## Hf4AlGaN2 in P2/m
r²SCAN results
average DOS within approximately ±0.4 eV of the Fermi level: 0.319 states/eV per atom
enthalpy of mixing ΔH_mix from the R-3m end members Hf2GaN and Hf2AlN: 5.200 meV per atom

## Zr5NbB3C2 in C2/m, No. 12
GGA-PBEsol results
average DOS within approximately ±0.4 eV of the Fermi level: 0.411 states/eV per atom
enthalpy of mixing ΔH_mix from the C2/m end members Zr5NbC5 and Zr5NbB5: -28.87 meV per atom

## lanthanum palladium silicide (La2Pd5Si2) in P4/mmm, No. 123
HSE results
average DOS within approximately ±0.4 eV of the Fermi level: 0.369 states/eV per atom

## Ga4AlN2As3 in R3m, No. 160, neutral As monovacancy (site 2 of 3), 30-site supercell
vdW-DF2 results
average DOS within approximately ±0.4 eV of the Fermi level: 0.169 states/eV per atom

## C14 TaCo2 in P63/mmc, Zr substituting for Co (site 1 of 2), 1 in 24
r²SCAN results
average DOS within approximately ±0.4 eV of the Fermi level: 1.196 states/eV per atom
spin polarisation near the Fermi level: -17.47 %
maximum spin magnetic moment on a single atom: 1.742 μB

## Hf3Zr2CN4 in R3m, No. 160
r2SCAN+SOC results
average DOS within approximately ±0.4 eV of the Fermi level: 0.276 states/eV per atom

## NbW3Se7Te in P3m1, No. 156
r2SCAN+D3(BJ) results
average DOS within approximately ±0.4 eV of the Fermi level: 0.261 states/eV per atom

## zirconium cobalt boride (ZrCo3B2) in P6/mmm, No. 191, Ga-on-B substitution, site fraction 1/12
HSE results
average DOS within approximately ±0.4 eV of the Fermi level: 0.264 states/eV per atom

## Ir7Ga in Fm-3m
r²SCAN results
average DOS within approximately ±0.4 eV of the Fermi level: 0.776 states/eV per atom

## Mo3VS5Se3 in P3m1, No. 156, neutral vanadium on the Mo site (site 2 of 3), 36-site supercell
HSE06+D3(BJ) results
average DOS within approximately ±0.4 eV of the Fermi level: 0.100 states/eV per atom
spin polarisation near the Fermi level: -10.52 %
total spin magnetic moment of the cell: 3.338 μB
maximum spin magnetic moment on a single atom: 1.111 μB

## Co-Pd-Ni compound Co7Pd4Ni5 in Pmm2, No. 25, Ir-on-Co substitution (site 5 of 7), with 14.3% iridium
DFT-LDA results
average DOS within approximately ±0.4 eV of the Fermi level: 1.299 states/eV per atom
spin polarisation near the Fermi level: -58.23 %
total spin magnetic moment of the cell: 15.53 μB
maximum spin magnetic moment on a single atom: 1.791 μB

## CrB-type NbB in Cmcm, No. 63, Ir-on-Nb substitution, site fraction 1/14
HSE results
average DOS within approximately ±0.4 eV of the Fermi level: 0.266 states/eV per atom

## yttrium ruthenium silicide (YRuSi) in P4/nmm, No. 129, Ti-on-Ru substitution, site fraction 1/8
HSE results
average DOS within approximately ±0.4 eV of the Fermi level: 0.495 states/eV per atom

## PtTa2S2Se4, P-on-Se substitution (3-fold site) in a sheet, with 8.33% phosphorus
SOGGA results
average DOS within approximately ±0.4 eV of the Fermi level: 0.236 states/eV per atom

## rock-salt InP
HSE results
average DOS within approximately ±0.4 eV of the Fermi level: 0.405 states/eV per atom

## Zr-Au-Zn compound Zr2AuZn in I4/mmm, No. 139, In-on-Zn substitution, site fraction 1/8
vdW-DF3-opt2 results
average DOS within approximately ±0.4 eV of the Fermi level: 0.963 states/eV per atom

## europium mercury tin sulfide (EuHgSnS4) in Ama2, No. 40, Ga-on-Hg substitution, site fraction 1/4
r²SCAN results
average DOS within approximately ±0.4 eV of the Fermi level: 0.911 states/eV per atom
spin polarisation near the Fermi level: 94.36 %
total spin magnetic moment of the cell: 27 μB
maximum spin magnetic moment on a single atom: 6.793 μB

## Ba-Pd-Al compound BaPd2Al5 in Immm, No. 71, neutral Ba monovacancy, 32-site supercell
r2SCAN+SOC results
average DOS within approximately ±0.4 eV of the Fermi level: 0.359 states/eV per atom

## Ti-Fe-Pt compound Ti3Fe8Pt in P3m1, No. 156, neutral Ti monovacancy (next to 12 Fe, 1 Pt and 3 Ti), 36-site supercell
GGA-PBEsol results
average DOS within approximately ±0.4 eV of the Fermi level: 1.172 states/eV per atom
spin polarisation near the Fermi level: -3.87 %
total spin magnetic moment of the cell: 26.21 μB
maximum spin magnetic moment on a single atom: 1.579 μB

## Nb-Mn-In compound NbMn4In in F-43m, No. 216
GGA-PBEsol results
average DOS within approximately ±0.4 eV of the Fermi level: 1.157 states/eV per atom
spin polarisation near the Fermi level: 34.26 %
maximum spin magnetic moment on a single atom: 0.833 μB

## Zr-Pt-Pd-Al compound Zr2PtPdAl2 in P-6m2, No. 187, Au-on-Pd substitution, site fraction 1/6
r²SCAN results
average DOS within approximately ±0.4 eV of the Fermi level: 0.597 states/eV per atom

## W-Mo compound WMo7 in R-3m, No. 166, neutral W monovacancy, 32-site supercell
r2SCAN+SOC results
remark: doubtful
average DOS within approximately ±0.4 eV of the Fermi level: 0.564 states/eV per atom

## LaRh6Se8 in R-3, B substituting for Se (3-fold site), 1 in 16
HSE results
average DOS within approximately ±0.4 eV of the Fermi level: 0.330 states/eV per atom

## Y-Bi compound Y4Bi3 in I-43d, No. 220
TM results
average DOS within approximately ±0.4 eV of the Fermi level: 0.941 states/eV per atom

## Ru2IrCo in P-6m2
r²SCAN results
average DOS within approximately ±0.4 eV of the Fermi level: 1.003 states/eV per atom
spin polarisation near the Fermi level: 1.78 %
maximum spin magnetic moment on a single atom: 1.744 μB

## Co-Al compound Co4Al13 in Pnnm, No. 58
r²SCAN results
average DOS within approximately ±0.4 eV of the Fermi level: 0.291 states/eV per atom

## Hf-Ti-Ni-Zn compound HfTi5Ni4Zn2 in I4/mmm, No. 139
GGA-PBEsol results
average DOS within approximately ±0.4 eV of the Fermi level: 1.095 states/eV per atom

## Ta-W-Fe compound Ta3W2Fe in P4/mmm, No. 123, Al-on-Fe substitution, site fraction 1/4
r2SCAN+rVV10 results
average DOS within approximately ±0.4 eV of the Fermi level: 0.668 states/eV per atom
spin polarisation near the Fermi level: 10.30 %
total spin magnetic moment of the cell: 3.233 μB
maximum spin magnetic moment on a single atom: 2.108 μB

## Ca2Au3Al4Si2 in Cmmm
GGA-PBEsol results
average DOS within approximately ±0.4 eV of the Fermi level: 0.324 states/eV per atom

## RuCu3Al4 in P4/mmm
rMS-RPBEl results
average DOS within approximately ±0.4 eV of the Fermi level: 0.336 states/eV per atom

## Sc-Ni-Al compound ScNiAl in P31m, No. 157, neutral Ni monovacancy (9-fold site), 27-site supercell
DFT-LDA results
average DOS within approximately ±0.4 eV of the Fermi level: 0.716 states/eV per atom

## titanium aluminum carbide (Ti3AlC2) in P63/mmc, No. 194, P-on-C substitution, site fraction 1/16
HSE results
average DOS within approximately ±0.4 eV of the Fermi level: 0.239 states/eV per atom